{"formula": "bare TiN(100) surface", "case": "bis(acetylacetonato)dicarbonylruthenium adsorbed on a full inhibitor layer of bis(dimethylamino)dimethylsilane (bound by SiMe2(NMe2)2 → SiC4H12N* + C2H6N*; 1.1 per nm²), less one molecule per cell,, surface cell area 1.78 nm², p = 10 Pa", "xc": "transition-state theory on rev-vdW-DF2//r2SCAN+rVV10", "remark": "not checked against measurements; with estimated vibrations", "log10 of the equilibrium site occupancy (fraction of sites) by the intact molecule at 250 °C, neglecting reactions": 0.0}
{"formula": "O-MoOF₃*-bearing amorphous HfO₂ surface with 6.7 OH per nm², made by O-H* + MoOF₄ → O-MoOF₃* + HF", "case": "H2 adsorbed, surface cell area 1.19 nm², p = 10 Pa", "xc": "transition-state theory on optB88-vdW//r2SCAN+rVV10", "remark": "not checked against measurements; one patch of a glass that a learned potential made; the precursor's own reaction is doubtful", "log10 of the equilibrium site occupancy (fraction of sites) by the intact molecule at 250 °C, neglecting reactions": -7.7}
{"formula": "bare W(110)", "case": "reaction [C8H18O3P]H* + HfCp(NMe2)3 → [C8H18O3P]Hf(C5H5)(NMe2)2* + HNMe2 (HfCp(NMe2)3 = (cyclopentadienyl)tris(dimethylamido)hafnium) at a full inhibitor layer of octylphosphonic acid (bound by OctPO3H2 → PC8H18O3* + ½ H2; 5.4 per nm²), 1.48 nm² cell, gas at 10 Pa", "xc": "transition-state theory on optB88-vdW//r2SCAN+rVV10", "remark": "not checked against measurements; from a constrained structure, not a true saddle; with estimated vibrations", "log10 of the surface reaction rate constant relative to the adsorbed state, k in s⁻¹, T = 250 °C": -86.7}
{"formula": "dried amorphous SiO₂ surface exposing strained Si sites (free OH density 1.4 nm⁻²)", "case": "reaction O-H* + RuCp2 → O-Ru(C5H5)* + CpH (RuCp2 = bis(cyclopentadienyl)ruthenium), surface cell area 1.45 nm²", "xc": "optB88-vdW//r2SCAN+rVV10", "remark": "r2SCAN+rVV10 missed its lab check on barriers; one patch of a glass that a learned potential made; the slab has a lower form", "activation barrier relative to the adsorbed state [eV]": 1.77, "transition-state energy relative to the separated reactants [eV]": 0.83}
{"formula": "Cu(111) (clean surface)", "case": "reaction Ru(acac)3 → Ru(acac)2* + acac* (Ru(acac)3 = tris(acetylacetonato)ruthenium), surface cell area 1.48 nm²", "xc": "r2SCAN+rVV10", "remark": "this method missed its lab check on barriers; the saddle may be that of another motion", "transition-state energy relative to the separated reactants [eV]": -0.78}
{"formula": "O-precovered Ru(0001) (θ = 0.25 ML, hcp hollows, 2×2 structure)", "case": "reaction [C2H6N]* + Ru(EtCp)2 → EtCp* + [C2H6N]Ru(EtCp) (Ru(EtCp)2 = bis(ethylcyclopentadienyl)ruthenium) at a full inhibitor layer of (dimethylamino)trimethylsilane (bound by SiMe3(NMe2) → SiC3H9* + C2H6N*; 1.1 per nm²), surface cell area 1.76 nm²", "xc": "optB88-vdW//r2SCAN+rVV10", "remark": "not checked against measurements; a lower path may exist; a structure isn't fully relaxed; from a constrained structure, not a true saddle", "transition-state energy relative to the separated reactants [eV]": 2.22, "activation barrier relative to the adsorbed state [eV]": 3.38}